First-principles data

CoHfMoTi (space group F-43m) by HSEsol -> density of states within about 0.2 eV of the Fermi level 0.435 states/eV per atom, mean Fermi velocity 5.798 10⁵ m/s
CrTi3Zr2 (space group P6_3/mmc) by PET-OMat-S (machine-learned potential) -> elastic constant C11 138.9 GPa, elastic constant C12 72.01 GPa, elastic constant C13 94.87 GPa, elastic constant C33 136.4 GPa, elastic constant C44 -12.40 GPa, highest zone-centre vibration of the computed cell 270.9 cm⁻¹